Calculated properties

rev-vdW-DF2 gives the reaction RuCp(CO)* → Ru(CO)* + (Cp)* on Ru(10-11) (remark: DFT didn't follow the whole path) a transition-state Ru–C bond length for the bond being broken of 3.28 angstrom, a magnitude of the TS imaginary frequency with the slab atoms held fixed of 43 cm-1, a net charge on the adsorbate at the saddle point (Bader partitioning) of -0.82 e and a zero-point energy correction to the forward activation energy of -0.11 eV.